Calculated properties

[r2SCAN] AuInHfF6 (P21/c): E_f = -3.1 eV per atom
[r2SCAN] LiZnP (lithium zinc phosphide) (P6_3/mmc), (10-10) facet (remark: perhaps lowered by a distortion): surface energy per unit area = 0.5 J m-2
[r2SCAN] LiY2Cr3O6(CO3)2 (P-1) (remark: the magnetic order is undecided): net spin moment = 0.0 μB per atom
[r2SCAN+rVV10] BaY2TiO6 (Pnma): density ρ = 5.04 g cm⁻³, decomposition energy (negative if stable) = 66 meV per atom, cohesion energy = 6.93 eV per atom
[r2SCAN] TaCo (Pm-3m): density ρ = 13.75 g cm⁻³, cohesion energy = 6.55 eV per atom, DOS at the Fermi level = 0.279 per eV per atom
[HSE06] Th2HfZr3Se6S6 (Pm): theoretical bandgap energy = 1.0 eV
[r2SCAN] MoPO4 (Cmcm): modulus of rigidity (G) = 46 GPa, Young's modulus E = 120 GPa
[r2SCAN] Cu4VSe4 (P-43m): maximum magnetic moment on an individual atom = 1.32 μB, saturation magnetic polarisation Js = 0.00 T, abs((N_↑ − N_↓)/(N_↑ + N_↓)) at EF = 0.00 %, energy of the lowest non-ferromagnetic order relative to the ferromagnetic state = -7 meV per magnetic atom